Calculated properties

With DD-r²SCAN, we obtain for a nickel dopant on a silicon site in 3C-silicon carbide (F-43m) (net spin moment: 1 μB for charge +1, 2 μB for charge 0) (remark: such values missed their lab check) a vertical emission energy for recombination of a conduction band electron with the defect in charge state +1 of 1.69 eV, a vertical photoionisation energy for electron release from charge state 0 of 2.25 eV, a vertical emission energy for radiative hole capture at charge state 0 of 0.35 eV and a vertical photoionisation energy for hole release from charge state +1 of 0.91 eV.
Calculations on an antimony dopant on a silicon site in low quartz (silica) (net spin moment: 0 μB for charge +1, 1 μB for charge 0) with hybrid DFT (HSE06) (remark: such energies were too low in their lab check) yield a vertical emission energy for recombination of a conduction band electron with the defect in charge state +1 of 2.47 eV, a vertical photoionisation energy for electron release from charge state 0 of 6.20 eV, a vertical emission energy for radiative hole capture at charge state 0 of 1.62 eV and a vertical photoionisation energy for hole release from charge state +1 of 5.35 eV.
Calculations on a phosphorus dopant on a nitrogen site in beta-silicon nitride (at the N site with 3 Si neighbors (average distance 1.74 Å), spin moment 1 μB in the +1 charge state and 0 μB in the 0 charge state, with the +1 charge state in a metastable structure) with DD-r²SCAN (remark: one charge is never the lowest (negative U); such values missed their lab check) yield a vertical emission energy for recombination of a conduction band electron with the defect in charge state +1 of 4.46 eV, a vertical photoionisation energy for electron release from charge state 0 of 6.66 eV, a vertical emission energy for radiative hole capture at charge state 0 of 0.29 eV and a vertical photoionisation energy for hole release from charge state +1 of 2.49 eV.
Calculations on cobalt at an interstitial site in monoclinic hafnia (spin-polarized, total moment 2 μB at charge state +1 and 1 μB at charge state 0, not the lowest-energy structure but a metastable one at charge state +1) with DD-r²SCAN (remark: the host also self-traps holes; such values missed their lab check) yield a vertical emission energy for radiative hole capture at charge state 0 of 3.76 eV and a vertical photoionisation energy for hole release from charge state +1 of 6.53 eV.
With DFT (r2SCAN), we obtain for a sodium dopant on a gallium site in GaN (gallium nitride) (net spin moment: 2 μB for charge 0, 1 μB for charge -1) (remark: such energies were too low in their lab check) a vertical emission energy for recombination of a conduction band electron with the defect in charge state 0 of 1.64 eV, a vertical photoionisation energy for electron release from charge state -1 of 2.14 eV, a vertical emission energy for radiative hole capture at charge state -1 of 0.23 eV and a vertical photoionisation energy for hole release from charge state 0 of 0.73 eV.
With DFT (r2SCAN), we obtain for Sb on Si's site next to interstitial Cl in diamond cubic Si (Fd-3m) (net spin 1 μB at charge +1 and 0 μB at charge 0, in a metastable form at charge +1) (remark: it has rearranged away from the named sites; one charge is never the lowest (negative U); the pair isn't bound at some charges; such energies were too low in their lab check) a vertical emission energy for recombination of a conduction band electron with the defect in charge state +1 of 0.42 eV, a vertical photoionisation energy for electron release from charge state 0 of 0.69 eV, a vertical emission energy for radiative hole capture at charge state 0 of 0.09 eV and a vertical photoionisation energy for hole release from charge state +1 of 0.36 eV.
Calculations on a missing oxygen atom in monoclinic gallium(III) oxide (at the O site with 3 Ga neighbors (average distance 1.91 Å), spin moment 0 μB in the +2 charge state and 1 μB in the +1 charge state, with the +2 charge state in a metastable structure) with DFT (r2SCAN) (remark: one charge is never the lowest (negative U); the host also self-traps holes; such energies were too low in their lab check) yield a vertical emission energy for radiative hole capture at charge state +1 of 0.47 eV.
With DD-r²SCAN, we obtain for P on O's site in alpha-Al2O3 (R-3c) (net spin 0 μB at charge +5 and 1 μB at charge +4) (remark: it has rearranged away from the named sites; an unsure charge correction; such values missed their lab check) a vertical emission energy for recombination of a conduction band electron with the defect in charge state +5 of 5.67 eV, a vertical photoionisation energy for electron release from charge state +4 of 8.46 eV, a vertical emission energy for radiative hole capture at charge state +4 of 1.69 eV and a vertical photoionisation energy for hole release from charge state +5 of 4.48 eV.
Calculations on hydrogen at an interstitial site paired with a missing gallium atom in InGaZnO4 (IGZO) (P2/m) (ordered-cation model, N↑ − N↓ equivalent to 1 μB at q = +1 and 0 μB at q = 0) with DFT (r2SCAN) (remark: one charge is never the lowest (negative U); the spin is unsure; such energies were too low in their lab check) yield a vertical emission energy for recombination of a conduction band electron with the defect in charge state +1 of 0.16 eV and a vertical photoionisation energy for hole release from charge state +1 of 1.63 eV.